Simulation summary

crystal	symmetry	method	energy of formation [eV/atom]	expt.
orthorhombic Na2O4Te	Pbcn, #60	r2SCAN meta-GGA	-1.55	Na2O4Te (phase not stated): formation enthalpy = -313 kcal/mol (298 K)
orthorhombic Br3RbYb	Pnma, #62	r²SCAN+rVV10	-2.14	-
tetragonal H8Li3N4Na	I-4, #82	r2SCAN meta-GGA	-0.53	-
orthorhombic BNaO5U	Pbcm, #57	r2SCAN meta-GGA	-2.91	-
rhombohedral Bi3HfK3Se8	R-3m, #166	r²SCAN+rVV10	-1.04	-
trigonal CMo2	P-3m1, #164	r2SCAN meta-GGA	-0.07	CMo2 (phase not stated): formation enthalpy = -45.56 kJ/mol (298 K)
monoclinic F5SrY	C2/c, #15	r2SCAN meta-GGA	-4.39	-
monoclinic CuInS3Ti	P21/m, #11	r2SCAN meta-GGA	-0.94	-
trigonal MoO8WZr	P3m1, #156	r²SCAN+rVV10	-2.59	-
B19 IrW	Pmma, #51	r2SCAN meta-GGA	-0.30	-
orthorhombic CaO7Ti3	Pnma, #62	r2SCAN meta-GGA	-3.29	-
tetragonal CaCuN	P42/mmc, #131	r2SCAN meta-GGA	-0.66	-